First-principles data

## NbMo2Si6 in No. 21
r2SCAN+rVV10 results
formation energy per atom: -0.48 eV/atom

## ZnNbF6 in No. 149, (0001) plane strained biaxially by +2.4%, remaining dimensions unchanged
PBEsol+DMFT results
largest long-lived d-shell local moment in the paramagnetic state: 0.930 Bohr magnetons
largest unscreened (instantaneous) d-shell local moment: 1.325 Bohr magnetons